We ran r²SCAN+rVV10 on r²SCAN geometries on cleavage fracture on a (111) plane decorated with In_Cu substitutional defects in cubic Cu in #225 (indium sheet concentration 9.04/nm², equivalent to 1 in every 2 primitive planar cells, neutral supercell, split at an interlayer distance of 2.06 Å) (remark: not checked against measurements) and found that its ideal work of separation to form two relaxed surfaces is 1.935 J/m^2.
When cleavage fracture on a (111) plane decorated with Co_Rh substitutional defects in cubic Rh in #225 (cobalt sheet concentration 4.0/nm², equivalent to 1 in every 4 primitive planar cells, neutral supercell, split at an interlayer distance of 2.19 Å) is calculated with r²SCAN+rVV10 on r²SCAN geometries (remark: not checked against measurements; r2SCAN probably overstates the clean faces' magnetism), the ideal work of separation to form two relaxed surfaces is 5.25 J/m^2.
When cleavage on the (111) plane of TaN in Fm-3m (cut between atomic planes 1.27 Å apart, with Ta outermost on one side and N on the other) is calculated with PBEsol on rescaled r²SCAN geometries (remark: not checked against measurements; in r2SCAN the structure is unstable, or nearly so, even before it's strained; may depend on the slab's thickness; the slab may have begun to change phase, so it may depend on the thickness; the clean faces are a reconstruction, which may need heat to form; the slab has begun to turn into another phase), the relaxed cleavage energy (sum over both faces, 1×1 cell) is 4.00 J/m^2.
When cleavage through a sheet of P on Ir sites in the (111) plane of Ir in Fm-3m (3.91 P per nm² or 1 per 4 primitive cells of the plane, neutral cell, cut between atomic planes 2.22 Å apart) is calculated with r²SCAN (remark: not checked against measurements), the ideal work of separation to form two relaxed surfaces is 4.15 J/m^2.
When cleavage fracture on a (100) plane decorated with Sb_Fe substitutional defects in cubic Fe in #229 (antimony sheet concentration 3.22/nm², equivalent to 1 in every 4 primitive planar cells, neutral supercell, split at an interlayer distance of 1.39 Å) is calculated with r²SCAN on rescaled PBEsol geometries (remark: not checked against measurements), the ideal work of separation to form two relaxed surfaces is 3.71 J/m^2.